Computed values

At the r2SCAN+rVV10 level, C12H10Br2O3 (P-1) shows an electron mass 9° off the c-axis of 6.1 mₑ, a conduction-band effective mass at 16° to the b direction of 9.7 mₑ and an effective electron mass at 16° to the a* axis of 14 mₑ.

At the DFT (r2SCAN) level, Sc5AgAu4 (P4/mmm) shows a hyperbolic bandwidth of 0.00 eV and a mean ε2 over 800–2500 nm (interband only, no Drude term) of 18.

At the DFT (r2SCAN) level, Y6Ag5Au (Cmmm) shows a shear modulus G of 30.7 GPa, a tensile modulus of 81.2 GPa, a Poisson ratio (ν) of 0.32, a crystallographic density Dx of 7.43 g/cm³, a bulk modulus of 76.1 GPa and an elastic anisotropy index Aᵁ of 0.08.

At the r2SCAN+U level, FeCrF6 (R-3) shows a Curie point Tc of 96 K, a T_ord (mean field) of 137 K, a Curie–Weiss θ of -132 K, a magnon bandwidth of 24 meV, a spin-wave stiffness coefficient of 140 meV Å² and an exchange stiffness of 1.2 pJ/m.

According to DFT (r2SCAN), Li2CoGeS4 (Pc) has a net magnetic moment μ of 0.00 Bohr magnetons per atom.

According to r2SCAN+rVV10, CsK2LiI4 (Cmcm) has a nearest-neighbour bond length d(Li–I) of 2.72 Å, a nearest-neighbour bond length d(K–I) of 3.41 Å and a nearest-neighbour bond length d(Cs–I) of 3.88 Å.

At the r2SCAN+rVV10 level, La2MgBi5 (Cmmm) shows an occupation n_5d per La atom of 2.2, an occupation n_4f per La atom of 0.2, a barycentre of the filled part of the La 4f band referenced to the Fermi energy of -1.17 eV, an occupation n_6s per Bi atom of 1.8, a barycentre of the filled part of the Bi 6s band referenced to the Fermi energy of -10.90 eV and an occupation n_6p per Bi atom of 3.4.

According to DFT (r2SCAN), Ag2Pd(NO2)4 (P2_1/c) has a mean net atomic charge of Ag from Bader analysis of 0.76 e, a mean net atomic charge of Pd from Bader analysis of 0.83 e, a mean net atomic charge of N from Bader analysis of 0.49 e and a mean net atomic charge of O from Bader analysis of -0.54 e.

According to DFT (r2SCAN), Ca3Cu2Au9 (Immm) has a zz component of the Cu electric-field-gradient tensor in its principal axis system of 2.78 ×10²¹ V/m², an EFG asymmetry (Cu) of 0.68, a magnitude of e²qQ/h at the Cu site of 14.8 MHz and a highest Cu NQR frequency of 7.94 MHz.

At the DFT (r2SCAN) level, Sc2Fe2CP2 (C2/m) shows a largest spin magnetic moment in an atom-centered sphere of 0.90 Bohr magnetons.

According to DFT (r2SCAN), Na3Tl(PO4)2 (C2/m) has a mean net atomic charge of Na from Bader analysis of 0.89 e, a mean net atomic charge of Tl from Bader analysis of 1.78 e, a mean net atomic charge of P from Bader analysis of 3.85 e and a mean net atomic charge of O from Bader analysis of -1.52 e.

At the DFT (r2SCAN) level, Sr4TiRuO8 (Cmmm) shows a ∂Eg/∂p of -18.7 meV/GPa, a calculated band-gap deformation potential dE_g/d ln V of 2.57 eV, a calculated rate of change of the minimum vertical gap with the natural logarithm of volume of 2.57 eV, a logarithmic derivative of the magnetic moment with respect to volume of 0.16 and a bulk modulus of 137 GPa.

At the r2SCAN+rVV10 level, C10H12MnO4P (P-1) shows an atomic volume of 9.8 Å³ per atom.

At the DFT (r2SCAN) level, Sc3Fe2Co7 (R-3m) shows a net magnetic moment μ of 1.18 Bohr magnetons per atom.

At the DFT (r2SCAN) level, Ba2Au6ZnAl (R-3m) shows an occupation n_3p per Al atom of 2.8 and a barycentre of the filled part of the Al 3p band referenced to the Fermi energy of -3.47 eV.

According to DFT (r2SCAN), Ca2ScPt4Ge3 (P-4m2) has a B0 of 106 GPa.